DFT results

1. a-InGaZnO (In:Ga:Zn = 2:2:1), 98 O atoms, defect-free, melt-quenched sample 7: LAK on r2SCAN geometries (remark: such values missed their lab check; a learned potential made the glass) mean absolute ¹⁷O quadrupolar coupling constant C_Q over all sites 3.57 MHz, magnitude of the ¹⁷O quadrupole coupling constant C_Q averaged over the 55 atoms with 3 metal nearest neighbors 4.44 MHz, magnitude of the ¹⁷O quadrupole coupling constant C_Q averaged over the 43 atoms with 4 metal nearest neighbors 2.46 MHz
2. amorphous InGaZnO₄ quenched at 270 K/ps, 96 O atoms, defect-free, melt-quenched sample 6: HSE06 on r2SCAN geometries (remark: such values missed their lab check; a learned potential made the glass) mean absolute ¹⁷O quadrupolar coupling constant C_Q over all sites 3.95 MHz, magnitude of the ¹⁷O quadrupole coupling constant C_Q averaged over the 48 atoms with 3 metal nearest neighbors 4.96 MHz, magnitude of the ¹⁷O quadrupole coupling constant C_Q averaged over the 47 atoms with 4 metal nearest neighbors 2.90 MHz
3. a-InGaZnO (In:Ga:Zn = 2:1:1), 99 O atoms, defect-free, melt-quenched sample 4: LAK on r2SCAN geometries (remark: such values missed their lab check; a learned potential made the glass) mean absolute ¹⁷O quadrupolar coupling constant C_Q over all sites 3.17 MHz, magnitude of the ¹⁷O quadrupole coupling constant C_Q averaged over the 40 atoms with 3 metal nearest neighbors 4.37 MHz, magnitude of the ¹⁷O quadrupole coupling constant C_Q averaged over the 57 atoms with 4 metal nearest neighbors 2.35 MHz